r2SCAN+rVV10 gives GeCl4 adsorbed on methylated a-SiO₂ representing SiOCH, with surface densities of 2.8 nm⁻² for Si-CH₃ and 1.4 nm⁻² for OH (slab cell with a surface area of 1.45 nm²) (remark: one patch of a glass that a learned potential made; the slab may have a lower form) a change in the cell's dipole moment on adsorption (positive if its positive end points outward) of 0.02 e Å, a ZPVE contribution to the adsorption energy of 0.01 eV and a harmonic adsorption entropy at 250 °C and 1 bar of -150 J/(mol K).